{"formula": "LaTi2Mn3", "sg": "No. 123", "xc": "PBEsol+DMFT", "largest lasting moment of a d shell in the paramagnet [μB]": 2.425, "largest instantaneous moment of a d shell [μB]": 2.939}
{"formula": "FeAlGe", "sg": "No. 129", "case": "[110], [001] shear strain component = +6.75%", "xc": "PBEsol+DMFT", "largest lasting moment of a d shell in the paramagnet [μB]": 0.251, "largest instantaneous moment of a d shell [μB]": 1.657, "mass enhancement of the quasiparticles": 1.332}
{"formula": "MnCuZn6", "sg": "No. 123", "case": "under biaxial strain of -1% in the (001) plane", "xc": "PBEsol+DMFT", "largest lasting moment of a d shell in the paramagnet [μB]": 2.789, "largest instantaneous moment of a d shell [μB]": 3.048}
{"formula": "Zr3Ag2PdAl3", "sg": "P-62m", "case": "on the lattice of Zr3Rh2PdAl3", "xc": "PBEsol+DMFT", "largest lasting moment of a d shell in the paramagnet [μB]": 0.014, "largest instantaneous moment of a d shell [μB]": 0.754, "mass enhancement of the quasiparticles": 1.001}
{"formula": "ScZrTi2Sb2", "sg": "No. 107", "xc": "PBEsol+DMFT", "largest lasting moment of a d shell in the paramagnet [μB]": 0.376, "largest instantaneous moment of a d shell [μB]": 1.697, "mass enhancement of the quasiparticles": 1.292}
{"formula": "PdNi4", "sg": "No. 87", "xc": "PBEsol+DMFT", "largest lasting moment of a d shell in the paramagnet [μB]": 0.412, "largest instantaneous moment of a d shell [μB]": 1.043, "mass enhancement of the quasiparticles": 2.559}
{"formula": "chromium disilicide", "sg": "No. 70", "xc": "PBEsol+DMFT", "largest lasting moment of a d shell in the paramagnet [μB]": 0.028, "largest instantaneous moment of a d shell [μB]": 1.818}
{"formula": "Mn2Co3Tl", "sg": "No. 65", "case": "in the Mn2Co3Al lattice", "xc": "PBEsol+DMFT", "largest lasting moment of a d shell in the paramagnet [μB]": 3.175, "largest instantaneous moment of a d shell [μB]": 3.411}
{"formula": "MoIr2Zn", "sg": "No. 65", "xc": "PBEsol+DMFT", "largest lasting moment of a d shell in the paramagnet [μB]": 0.088, "largest instantaneous moment of a d shell [μB]": 1.752, "mass enhancement of the quasiparticles": 1.042}
{"formula": "Co3Ni", "sg": "Pm-3m", "case": "at 6 GPa", "xc": "PBEsol+DMFT", "largest lasting moment of a d shell in the paramagnet [μB]": 0.875, "largest instantaneous moment of a d shell [μB]": 1.635, "mass enhancement of the quasiparticles": 2.429}
{"formula": "HfTiZn4Al2", "sg": "No. 187", "xc": "PBEsol+DMFT", "largest lasting moment of a d shell in the paramagnet [μB]": 0.497, "largest instantaneous moment of a d shell [μB]": 1.807, "mass enhancement of the quasiparticles": 1.221}
{"formula": "half-Heusler TiRhSb", "sg": "F-43m", "xc": "PBEsol+DMFT", "largest lasting moment of a d shell in the paramagnet [μB]": 0.000, "largest instantaneous moment of a d shell [μB]": 1.585}
{"formula": "MnAlF5", "sg": "No. 71", "case": "under biaxial strain of +1.6% in the (100) plane", "xc": "PBEsol+DMFT", "largest lasting moment of a d shell in the paramagnet [μB]": 4.931, "largest instantaneous moment of a d shell [μB]": 4.938}
{"formula": "ZnNiSb2", "sg": "No. 164", "case": "in the AuNiSb2 lattice", "xc": "PBEsol+DMFT", "largest lasting moment of a d shell in the paramagnet [μB]": 0.047, "largest instantaneous moment of a d shell [μB]": 0.961, "mass enhancement of the quasiparticles": 1.114}
{"formula": "KTiF2Cl2", "sg": "P4/mmm", "xc": "PBEsol+DMFT", "largest lasting moment of a d shell in the paramagnet [μB]": 0.978, "largest instantaneous moment of a d shell [μB]": 1.259}
{"formula": "Nb3Zn", "sg": "Pm-3m", "xc": "PBEsol+DMFT", "largest lasting moment of a d shell in the paramagnet [μB]": 0.179, "largest instantaneous moment of a d shell [μB]": 1.755, "mass enhancement of the quasiparticles": 1.150}
{"formula": "CaNi4O8", "sg": "No. 166", "case": "-1% axial strain in the [0001] direction", "xc": "PBEsol+DMFT", "largest lasting moment of a d shell in the paramagnet [μB]": 1.768, "largest instantaneous moment of a d shell [μB]": 1.836}
{"formula": "Ca2RhN2", "sg": "I4/mmm", "xc": "PBEsol+DMFT", "largest lasting moment of a d shell in the paramagnet [μB]": 0.279, "largest instantaneous moment of a d shell [μB]": 1.280, "mass enhancement of the quasiparticles": 1.209}
{"formula": "NiZnGa", "sg": "No. 131", "xc": "PBEsol+DMFT", "largest lasting moment of a d shell in the paramagnet [μB]": 0.036, "largest instantaneous moment of a d shell [μB]": 0.944, "mass enhancement of the quasiparticles": 1.133}
{"formula": "PtMn", "sg": "R-3m", "xc": "PBEsol+DMFT", "remark": "not the ground state; doubtful: the result may owe much to the strain of another method's geometry", "largest lasting moment of a d shell in the paramagnet [μB]": 2.316, "largest instantaneous moment of a d shell [μB]": 2.910}
{"formula": "Zr3MnO", "sg": "Pm-3m", "case": "-2% uniaxial strain along [110]", "xc": "PBEsol+DMFT", "largest lasting moment of a d shell in the paramagnet [μB]": 3.557, "largest instantaneous moment of a d shell [μB]": 3.717}
{"formula": "MnRhPtAl", "sg": "No. 216", "case": "in the MnCoPtAl lattice", "xc": "PBEsol+DMFT", "largest lasting moment of a d shell in the paramagnet [μB]": 3.813, "largest instantaneous moment of a d shell [μB]": 3.929}
{"formula": "NbVN2", "sg": "No. 25", "case": "1/1 superlattice", "xc": "PBEsol+DMFT", "largest lasting moment of a d shell in the paramagnet [μB]": 0.079, "largest instantaneous moment of a d shell [μB]": 1.672, "mass enhancement of the quasiparticles": 1.193}
{"formula": "Lu2Pd2Si", "sg": "No. 71", "xc": "PBEsol+DMFT", "largest lasting moment of a d shell in the paramagnet [μB]": 0.021, "largest instantaneous moment of a d shell [μB]": 0.768, "mass enhancement of the quasiparticles": 1.007}